At the HSE06 hybrid DFT level, a near-interface Si dangling bond with three O back-bonds at SiO₂/Si-strained Si₀.₇₅Ge₀.₂₅(001) (3.6 Å into the amorphous SiO2 from interface 2, total charge 0, reaction: Si-Cl + H2O → Si-OH + HCl) (remark: one path at one site in one model; the reactants have a lower arrangement; not checked against measurements) shows a ΔEIS relative to a lone neutral passivated DB and H₂O gas of 0.11 eV.